crystal  case  method  remark  rigid-wall hopping barrier for one step, O staying in its cation tetrahedron [mJ/m²]
180° domain wall on the (010) plane of Pca2_1 Hf0.5Zr0.5O2  with the tetragonal pattern kept and the polar layers in register, cations ordered in planes that alternate along c, at -1% biaxial strain across the polar axis  LDA on r²SCAN+rVV10 geometries  not checked against measurements; may be far too low, as this method favours a form midway through the step  8.6